DFT results

r2SCAN run on ordered SrHf₀.₅Zr₀.₅O₃ in No. 87, (001) plane strained biaxially by +1.6% (remark: doubtful) finished: directionally averaged hole effective mass (harmonic mean) = 2.311 m_e
rVV10 run on AlBP₂ in No. 38 finished: mean atomic volume = 20.5 Å³/atom
PET-OMat-S (machine-learned potential) run on Ga2AlAs2Sb in Cm finished: formation energy per atom = -0.29 eV per atom
SevenNet-l3i5 (machine-learned potential) run on AlGa₄TaTi₄ in No. 12 (remark: without LO-TO splitting) finished: ω_max(Γ) = 311 1/cm